Simulation summary

crystal  space group  method  elastic stiffness constant C$_{13}$ [GPa]  elastic stiffness constant C$_{33}$ [GPa]  elastic stiffness constant C$_{44}$ [GPa]  Poisson's ratio from the Hill-averaged bulk and shear moduli  longitudinal acoustic velocity (polycrystalline average) [km s⁻¹]  polycrystalline shear wave velocity [km s⁻¹]
Ca$_{2}$PbO$_{3}$  No. 164  DFT (LDA)  81.36  215.2  78.66  0.255  5.809  3.330